DFT results

With ωB97M-V//ωB97X-D3(BJ), we obtain for gaseous Ta(O)H2 (name: dihydridooxotantalum) (remark: not checked against measurements) a vertical ionization energy of 8.52 eV and an adiabatic ionization energy of 8.18 eV. With PBE0-D3(BJ)//ωB97X-D3(BJ), we obtain for gaseous BCl3(py) (name: trichloro(pyridine)boron) (remark: not checked against measurements) a vertical ionization energy of 9.62 eV, an adiabatic ionization energy of 9.24 eV, a vertical electron affinity of 1.00 eV, an adiabatic electron affinity of 1.42 eV and an anion vertical detachment energy of 1.67 eV.